DFT results

- In-Ga-Zn oxide (amorphous, 4:2:3 metal atomic ratio), O atom (bonded to 2 In and 2 Zn at 1.98 to 2.22 Å), defect-free, melt-quenched sample 4: LAK on r²SCAN geometries (remark: such values missed their lab check; a learned potential made the glass) C_Q(¹⁷O) -2.78 MHz
- amorphous ternary oxide containing indium and gallium in a mole ratio of 1 to 1, O atom (bonded to 1 In and 3 Ga; 2.66 Å from the defect) at an O vacancy holding two H (charge 0; as two H on metals; the missing O was bonded to 1 In and 2 Ga; nearest metals Ga at 1.8 Å, In at 2.1 Å, Ga at 2.9 Å, Ga at 3.0 Å and Ga at 3.3 Å): r2SCAN (remark: such values missed their lab check; a learned potential made the glass; includes a lasting rearrangement of the glass) C_Q(¹⁷O) 2.77 MHz, quadrupole asymmetry parameter η 0.66
- amorphous In-Ga-Zn oxide (In:Ga:Zn = 3:2:1), O atom (bonded to 2 In and 1 Ga at 1.78 to 2.30 Å), defect-free, quenched sample 2: LAK on r²SCAN geometries (remark: such values missed their lab check; a learned potential made the glass) C_Q(¹⁷O) 4.43 MHz
- amorphous ternary oxide containing indium and zinc in a mole ratio of 1 to 1, O atom (bonded to 3 In and 1 Zn; to 4 In without the defect; 3.74 Å from the defect) at interstitial H (charge -1; as a hydroxyl; nearest metals In at 2.6 Å, In at 2.7 Å, In at 2.7 Å, Zn at 2.9 Å and Zn at 3.1 Å): HSE06 on r²SCAN geometries (remark: such values missed their lab check; a learned potential made the glass; metals trap two of the electrons, and in HSE06 such forms are almost never as stable as charge +1; includes a lasting rearrangement of the glass) C_Q(¹⁷O) 3.11 MHz
- amorphous form of InGaZnO4, O atom (bonded to 1 In and 2 Ga; 3.66 Å from the defect) at an O vacancy (charge 0; the missing O was bonded to 1 In, 1 Ga and 1 Zn; nearest metals Ga at 1.8 Å, In at 2.1 Å, Zn at 2.4 Å, Ga at 2.8 Å and Ga at 3.2 Å): LAK on r²SCAN geometries (remark: such values missed their lab check; a learned potential made the glass; it may ionize in a larger cell) C_Q(¹⁷O) 3.95 MHz
- In-Ga-Zn oxide (amorphous, 1:2:1 metal atomic ratio), O atom (bonded to 1 In, 1 Ga and 1 Zn; 3.69 Å from the defect) at interstitial H (charge -1; as H on metal; nearest metals Zn at 1.7 Å, In at 2.0 Å, In at 2.6 Å, Zn at 3.0 Å and Ga at 3.1 Å): HSE06 on r²SCAN geometries (remark: such values missed their lab check; a learned potential made the glass; usually not the lowest form at this charge) C_Q(¹⁷O) 4.92 MHz
- amorphous In-Ga-Zn oxide (In:Ga:Zn = 2:1:1), O atom (bonded to 2 In and 1 Ga; to 3 In and 1 Ga without the defect; 3.20 Å from the defect) at interstitial H (charge -1; as a hydroxyl; nearest metals Ga at 2.5 Å, Ga at 2.6 Å, In at 2.8 Å, Ga at 3.1 Å and Ga at 3.1 Å): HSE06 on r²SCAN geometries (remark: such values missed their lab check; a learned potential made the glass; it may ionize in a larger cell; metals trap two of the electrons, and in HSE06 such forms are almost never as stable as charge +1; includes a lasting rearrangement of the glass) C_Q(¹⁷O) 3.56 MHz
- In-Ga-Zn oxide (amorphous, 2:2:1 metal atomic ratio), O atom (bonded to 2 Ga and 2 Zn; to 2 Ga and 1 Zn without the defect; 2.36 Å from the defect) at interstitial H (charge +1; as a hydroxyl; nearest metals Zn at 2.4 Å, In at 2.4 Å, Zn at 2.6 Å, Ga at 2.7 Å and Zn at 2.9 Å): r2SCAN (remark: such values missed their lab check; a learned potential made the glass) C_Q(¹⁷O) 1.49 MHz, quadrupole asymmetry parameter η 0.83
- amorphous ternary oxide containing indium and zinc in a mole ratio of 5 to 1, O atom (bonded to 2 In and 2 Zn at 1.98 to 2.30 Å), defect-free, melt-quenched sample 2: r²SCAN with semicore states (remark: such values missed their lab check; a learned potential made the glass) C_Q(¹⁷O) -2.43 MHz
- amorphous In-Zn oxide (In:Zn = 1:3), O atom (bonded to 3 Zn; to 4 Zn without the defect; 3.09 Å from the defect) at an O vacancy (charge +2; the missing O was bonded to 4 Zn; nearest metals Zn at 2.4 Å, Zn at 2.5 Å, Zn at 2.6 Å, Zn at 2.6 Å and Zn at 3.3 Å): LAK on r²SCAN geometries (remark: such values missed their lab check; a learned potential made the glass; includes a lasting rearrangement of the glass) C_Q(¹⁷O) 1.79 MHz
- amorphous In-Ga-Zn oxide (In:Ga:Zn = 3:1:1), O atom (bonded to 1 In and 3 Zn; 2.67 Å from the defect) at an O vacancy holding two H (charge 0; as two H on metals; the missing O was bonded to 1 In and 3 Zn; nearest metals Zn at 1.9 Å, Zn at 2.1 Å, In at 2.1 Å, Zn at 2.8 Å and Zn at 3.3 Å): LAK on r²SCAN geometries (remark: such values missed their lab check; a learned potential made the glass) C_Q(¹⁷O) 1.90 MHz
- amorphous ternary oxide containing indium and gallium in a mole ratio of 1 to 5, O atom (bonded to 3 Ga; 2.72 Å from the defect) at an O vacancy (charge +2; the missing O was bonded to 4 Ga; nearest metals Ga at 2.2 Å, Ga at 2.2 Å, Ga at 2.5 Å, Ga at 2.7 Å and Ga at 3.5 Å): HSE06 on r²SCAN geometries (remark: such values missed their lab check; a learned potential made the glass) C_Q(¹⁷O) 6.01 MHz
- amorphous ternary oxide containing indium and gallium in a mole ratio of 3 to 1, O atom (bonded to 2 In and 1 Ga; to 3 In and 1 Ga without the defect; 2.47 Å from the defect) at an O vacancy (charge +2; the missing O was bonded to 3 In and 1 Ga; nearest metals In at 2.2 Å, Ga at 2.3 Å, In at 2.3 Å, In at 2.8 Å and Ga at 3.1 Å): LAK on r²SCAN geometries (remark: such values missed their lab check; a learned potential made the glass) C_Q(¹⁷O) 5.07 MHz
- In-Ga-Zn oxide (amorphous, 3:1:2 metal atomic ratio), O atom (bonded to 3 In and 1 Ga at 1.89 to 2.32 Å), defect-free, melt-quenched sample 6: r2SCAN (remark: such values missed their lab check; a learned potential made the glass) C_Q(¹⁷O) 1.62 MHz, quadrupole asymmetry parameter η 0.53
- In-Ga-Zn oxide (amorphous, 5:1:6 metal atomic ratio), O atom (bonded to 2 In and 1 Zn; 3.88 Å from the defect) at interstitial H (charge -1; as a hydroxyl; nearest metals Zn at 2.3 Å, Zn at 2.3 Å, Zn at 2.5 Å, In at 2.6 Å and Ga at 2.7 Å): LAK on r²SCAN geometries (remark: such values missed their lab check; a learned potential made the glass; it may ionize in a larger cell; metals trap two of the electrons, and in HSE06 such forms are almost never as stable as charge +1; includes a lasting rearrangement of the glass) C_Q(¹⁷O) 3.67 MHz
- In-Ga-Zn oxide (amorphous, 2:3:1 metal atomic ratio), O atom (bonded to 2 In, 1 Ga and 1 Zn at 1.98 to 2.27 Å), defect-free, melt-quenched sample 2: r2SCAN (remark: such values missed their lab check; a learned potential made the glass) C_Q(¹⁷O) 2.12 MHz, quadrupole asymmetry parameter η 0.60